Calculated properties

[PBEsol] In2Al3P4Sb (P1): formation energy = -0.34 eV per atom